Calculated properties

With MACE-MPA-0+D3(BJ) (machine-learned potential), we obtain for SnSi4C5 in I-4m2 a Voigt–Reuss–Hill shear modulus of 127.2 GPa, a Hill-averaged Young's modulus of 316.6 GPa, a c11 of 422.4 GPa, a c12 of 31.02 GPa, a c13 of 156.2 GPa and a c33 of 332.1 GPa.
Calculations on Hf₃La₄O₁₂ in R3̄ with MACE-MPA-0 (machine-learned potential) yield a Voigt–Reuss–Hill shear modulus of 72.62 GPa, a Hill-averaged Young's modulus of 186.9 GPa, a c11 of 289.9 GPa, a c12 of 133.3 GPa, a c13 of 92.25 GPa and a c33 of 168.8 GPa.
With MACE-MPA-0 (machine-learned potential), we obtain for Au₂NiO₄Sc in P3̄m1 (remark: not the ground state) a Voigt–Reuss–Hill shear modulus of 44.51 GPa, a Hill-averaged Young's modulus of 118.2 GPa, a c11 of 154.0 GPa, a c12 of 72.18 GPa, a c13 of 79.09 GPa and a c33 of 317.8 GPa.
With DFT-r2SCAN, we obtain for zinc-blende CdTe in F-43m a Voigt–Reuss–Hill shear modulus of 14.43 GPa, a Hill-averaged Young's modulus of 38.73 GPa, a c11 of 52.46 GPa, a c12 of 35.26 GPa and a c44 of 20.40 GPa. When CdTe (F-43m) is measured, the shear modulus is 14.2 GPa, the Young's modulus is 37 GPa (zincblende), the C11 is 53.5 GPa (300 K), the C12 is 36.5 GPa (single crystal, 293 K, ultrasonic) and the C44 is 19.9 GPa (cubic, single crystal).
With MACE-MPA-0 (machine-learned potential), we obtain for HfWO4 in P4/mmm a Voigt–Reuss–Hill shear modulus of 97.59 GPa, a Hill-averaged Young's modulus of 261.9 GPa, a Poisson's ratio ν_H in the Hill approximation of 0.342, a longitudinal wave speed c_L in a polycrystal of 6.098 km s⁻¹, a transverse elastic wave velocity in the polycrystal of 2.990 km s⁻¹ and a Θ_D (elastic) of 452.2 K.
Calculations on Al₄Co₂RhRu in Pmm2 with PET-OMat-S (machine-learned potential) yield a Voigt–Reuss–Hill shear modulus of 109.5 GPa and a Hill-averaged Young's modulus of 273.9 GPa.
With PET-OMat-S (machine-learned potential), we obtain for zinc-blende CuI a Voigt–Reuss–Hill shear modulus of 11.96 GPa, a Hill-averaged Young's modulus of 32.67 GPa, a c11 of 48.80 GPa, a c12 of 36.47 GPa, a c44 of 18.60 GPa and a Poisson's ratio ν_H in the Hill approximation of 0.366. Experimentally, CuI (F-43m) has a C11 of 45.1 GPa (sphalerite), a C12 of 30.7 GPa (sphalerite) and a C44 of 18.2 GPa (sphalerite).
Calculations on Ge₃Si₂Sn in Cm (Cm ordering, 44% unlike pairs) with PET-MAD-S 1.6 (machine-learned potential) yield a Voigt–Reuss–Hill shear modulus of 37.51 GPa and a Hill-averaged Young's modulus of 94.72 GPa.
With Stillinger-Weber (force field), we obtain for ZnSe in P63mc (on the lattice of ZnS) a Voigt–Reuss–Hill shear modulus of 75.44 GPa, a Hill-averaged Young's modulus of 204.8 GPa, a c11 of 348.6 GPa, a c12 of 197.1 GPa, a c13 of 174.8 GPa and a c33 of 368.0 GPa. In experiments on unstrained ZnSe (F-43m), the shear modulus is 28.5 GPa (polycrystal) and the Young's modulus is 67 GPa (polycrystal, standard CVD).
With PET-MAD-S 1.6 (machine-learned potential), we obtain for N₂ScY in P4/mmm a Voigt–Reuss–Hill shear modulus of 135.8 GPa, a Hill-averaged Young's modulus of 318.2 GPa, a c11 of 338.7 GPa, a c12 of 74.99 GPa, a c13 of 70.04 GPa and a c33 of 346.9 GPa.
Calculations on SnSi5 in Imm2 with DFT-PBEsol yield a Voigt–Reuss–Hill shear modulus of 51.92 GPa and a Hill-averaged Young's modulus of 128.5 GPa.
Calculations on Hg₂SSe in P3m1 with PET-OMat-S (machine-learned potential) yield a Voigt–Reuss–Hill shear modulus of 14.64 GPa, a Hill-averaged Young's modulus of 39.60 GPa, a c11 of 64.23 GPa, a c12 of 37.28 GPa, a c13 of 30.56 GPa and a c33 of 77.10 GPa.